Calculated properties

Calculations on C on As's site at the B core of the 30° Shockley partial in BAs (boron monoarsenide) [No. 216] (Burgers vector 1/6⟨112⟩, line along ⟨110⟩, glide plane (111), core structure: glide set, with its core atoms paired along the line, one defect per 13.5 Å of line) with HSE06 on r²SCAN geometries (remark: the same calculation in r2SCAN missed its lab check in Si; includes the potential of a charged line, which depends on the cell) yield a binding energy to the dislocation in charge state -1 (positive = attractive) of 0.41 eV.

With r²SCAN ΔSCF on r²SCAN+rVV10 geometries, we obtain for a surface O atom (bonded to Al, and to W of the adsorbate; 0.5 Å above the adsorbate-free surface's top heavy atom) beside the adsorbed product of the step WF5* → WF4* + F* (earlier: WF6 dissociates at its bond to F) on pristine (0001) facet of α-phase Al₂O₃ (surface concentration Γ = 0.73 nm⁻²) (remark: its lab check passed, but had no case like this; the product may have lower forms) an O 1s XPS shift due to initial-state effects, measured from the substrate's own peak of 2.99 eV.